Calculated properties

Compound  System  Theory  Remark  Thermochemical threshold energy at 0 K [eV]
the gas-phase dissociative ionization e⁻ + SiCl(OMe)2 → Si(OMe)2 + Cl⁺ + 2 e⁻  -  CCSD(T)//ωB97X-D3(BJ)  not checked against measurements  15.57
gas-phase dissociative electron attachment e⁻ + MoMeF4 → MoF4⁻ + CH3  -  CCSD(T)//ωB97X-D3(BJ)  not checked against measurements  -0.64
gas-phase dissociative ionization e⁻ + Ti(OEt)3 → Ti(OEt)2 + OEt⁺ (rearranged) + 2 e⁻  -  r²SCAN-D4//ωB97X-D3(BJ)  not checked against measurements  10.99
gas-phase reaction e + InClBr → InBr + Cl⁺ + 2e  -  B2GP-PLYP-D3(BJ)//ωB97X-D3(BJ)  not checked against measurements  14.70
gas-phase dissociative electron attachment e⁻ + GaCl(NMe2) → Ga(NMe2) + Cl⁻  -  ωB97M-V//ωB97X-D3(BJ)  not checked against measurements  -1.16
the gas-phase dissociative electron attachment e⁻ + C2H5I → CH3CHI + H⁻  parent molecule: iodoethane  CCSD(T)//ωB97X-D3(BJ)  not checked against measurements  3.45
gas-phase dissociative ionization e⁻ + HfCp2H → HfCpH⁺ + Cp + 2 e⁻  -  ωB97M-V//ωB97X-D3(BJ)  not checked against measurements  11.10
gas-phase dissociative ionization e⁻ + n-C3F7I → C2F5 + CF2I⁺ + 2 e⁻  parent molecule: heptafluoro-1-iodopropane  B2GP-PLYP-D3(BJ)//ωB97X-D3(BJ)  this method's mean absolute error is over its lab check's limit  11.66
gas-phase dissociative electron attachment e⁻ + GeMe3(NMe2) → GeMe2(NMe2) + CH3⁻  -  PBE0-D3(BJ)//ωB97X-D3(BJ)  not checked against measurements  3.24
gas-phase DEA reaction InI2 + e⁻ → InI⁻ + I  -  PBE0-D3(BJ)//ωB97X-D3(BJ)  not checked against measurements  0.39
gas-phase dissociative electron attachment e⁻ + ZnEt(nBu) → ZnEt + nBu⁻  -  PBE0-D3(BJ)//ωB97X-D3(BJ)  not checked against measurements  2.89
the gas-phase dissociative ionization e⁻ + SiH2I → SiH2 + I⁺ + 2 e⁻  -  PBE0-D3(BJ)//ωB97X-D3(BJ)  not checked against measurements  12.90